V6CoPd in Pm-3 / DFT (LDA) (remark: doubtful: it includes the strain energy of another functional's geometry) / mixing energy relative to V3Co and V3Pd in the Pm-3n structure: 15.04 meV/atom